scandium zirconium fluoride (ScZr3F15) (space group R-3c) was studied in r2SCAN meta-GGA, where its one-dimensional r.m.s. amplitude of vibration of scandium atoms at 298 K equals 0.070 Å, its one-dimensional r.m.s. amplitude of vibration of zirconium atoms at 298 K equals 0.061 Å and its one-dimensional r.m.s. amplitude of vibration of fluorine atoms at 298 K equals 0.106 Å.
Within HSE06 hybrid DFT, CaH4P2O4 (space group C2/c) is found to have a high-frequency dielectric constant ε∞ of 2.45, an optical refractive index of 1.57, a birefringence of 0.041, a normal-incidence reflectance below the band gap of 0.049 and an electronic part of the polarisability (αel) of 10.5 Å³ per formula unit.
Within r2SCAN+U and HSE06, magnesium manganese chromium oxide (Mg14MnCrO16) (space group Pmmm) is found to have a static dielectric constant κ of 10.7.
rock-salt MgO was studied in r2SCAN meta-GGA, where its scattering efficiency of the strongest Raman-active phonon equals 0 ×10⁻⁹ per cm per sr, its Raman scattering efficiency dS/dΩ summed over all modes equals 0 ×10⁻⁹ per cm per sr and its average electronic dielectric constant equals 3.00. Experimentally, it has an electronic permittivity of 3.01 (295 K, from oscillator fit to reflectance, infrared reflectance).
BaGe2O2N2 (space group Pbcn) was studied in r2SCAN meta-GGA (remark: has imaginary modes), where its largest imaginary phonon frequency equals -25 cm⁻¹ and its ω_max equals 871 cm⁻¹.
Within HSE06 hybrid DFT, the La 3d5/2 XPS peak of La2SiO5 (space group C2/c) is found to have an EB measured from E_VBM of 827.04 eV.
NiP4O11 (space group P2_1/c) was studied in r2SCAN+U and HSE06, where its static dielectric constant κ equals 4.7.
NH4Al(BH4)4 (space group Fddd) was studied in r2SCAN+rVV10, where its average N vibrational frequency ωav equals 601 cm⁻¹, its average H vibrational frequency ωav equals 1417 cm⁻¹, its average Al vibrational frequency ωav equals 311 cm⁻¹ and its average B vibrational frequency ωav equals 580 cm⁻¹.
rubidium uranium fluoride (Rb2UF6) (space group Cmcm) was studied in r2SCAN+U, where its minimum uranium–fluorine bond distance d_min equals 2.20 Å and its minimum rubidium–fluorine bond distance d_min equals 2.88 Å.
Within r2SCAN meta-GGA, zinc beryllium sulfide (Zn4BeS5) (space group I-4m2) (at a temperature of 300 K) is found to have a size of cubic forces relative to harmonic forces in per cent for classical thermal motion of 19, a percentage of the inverse lifetime of heat-carrying phonons due to four-phonon collisions of 11 and a coherences' conductivity κC as a percentage of total lattice thermal conductivity of 1.
Within HSE06 with spin–orbit coupling, n-type conduction in strontium silver zirconium sulfide (Sr2Ag2ZrS5) (space group C2/m) is found to have a thermopower at 300 K for a doping level of 1e+18 cm⁻³ of -473 μV K⁻¹, a thermopower at 300 K for a doping level of 1e+19 cm⁻³ of -280 μV K⁻¹, a thermopower at 300 K for a doping level of 1e+20 cm⁻³ of -116 μV K⁻¹ and a thermopower at 300 K for a doping level of 1e+21 cm⁻³ of -23 μV K⁻¹.
double perovskite OsCrSr2O6 (space group R-3) (at a temperature of 600 K) was studied in r2SCAN+U, where its size of cubic forces relative to harmonic forces in per cent for classical thermal motion equals 21, its percentage of the inverse lifetime of heat-carrying phonons due to four-phonon collisions equals 28 and its coherences' conductivity κC as a percentage of total lattice thermal conductivity equals 30.
Within r2SCAN+rVV10, Cu2MgSnTe4 (space group P-42m) is found to have a minimum copper–tellurium bond distance d_min of 2.57 Å, a minimum magnesium–tellurium bond distance d_min of 2.76 Å and a minimum tin–tellurium bond distance d_min of 2.81 Å.
Within r2SCAN meta-GGA, SnCu2SeS2 (space group Cmc2_1) is found to have an atomic volume of 21.0 Å3/atom.
Electrons in TbCuPb (space group P63mc) was studied in r2SCAN with spin–orbit coupling (remark: The undoped crystal's own electrons and holes change the coefficient by 10 μV/K or more up to 10²¹ per cm³ at 300 K, up to 10²¹ at 600 K and up to 10²¹ at 900 K, and the second set's often at heavier doping and lower temperature too. Those values hang on the overlap, and on giving electrons and holes the same relaxation time. r2SCAN can close a real gap. In the DFT code and without spin-orbit coupling, HSE06 gives these bands no gap), where its thermopower at 300 K for a doping level of 1e+18 cm⁻³ equals -16 μV K⁻¹, its thermopower at 300 K for a doping level of 1e+19 cm⁻³ equals -16 μV K⁻¹, its thermopower at 300 K for a doping level of 1e+20 cm⁻³ equals -16 μV K⁻¹ and its thermopower at 300 K for a doping level of 1e+21 cm⁻³ equals -16 μV K⁻¹.
Within HSE06 with spin–orbit coupling, electrons in SrCuSbTe3 (space group P21/m) is found to have a thermopower at 300 K for a doping level of 1e+18 cm⁻³ of -386 μV K⁻¹, a thermopower at 300 K for a doping level of 1e+19 cm⁻³ of -198 μV K⁻¹, a thermopower at 300 K for a doping level of 1e+20 cm⁻³ of -64 μV K⁻¹ and a thermopower at 300 K for a doping level of 1e+21 cm⁻³ of -24 μV K⁻¹.